The reaction NH3(g) → NH2* + H* (dissociative adsorption; NH2 goes to the Ga atom and H to the N atom) at two bonded surface atoms (bare Ga and bare N) on clean GaN(101̄0) surface under −3.0% in-plane strain (surface supercell of 1.24 nm²) was studied in HSE06-D3(BJ)//r2SCAN+rVV10 (remark: r2SCAN+rVV10 missed its lab check on barriers), where its activation barrier (from the adsorbed state) equals 0.92 eV, its transition-state energy (relative to the separated reactants) equals -0.82 eV and its reverse barrier equals 1.69 eV. Within transition-state theory on ωB97M-V//r2SCAN+rVV10, (benzene)(1,3-cyclohexadiene)ruthenium adsorbed on H-capped silicon (100)-(2×1) surface, one H on each atom of the dimers (cell footprint 1.18 nm², gas pressure set to 10 Pa) (remark: not checked against measurements) is found to have a log10 of the equilibrium fractional coverage by the intact molecule, ignoring reactions (250 °C) of -7.3.